DFT results

According to MACE-MPA-0 (machine-learned potential), Co1 Mo1 Ru1 Ti3 in P4mm has a ΔH$_{f}$ of -0.4 eV per atom.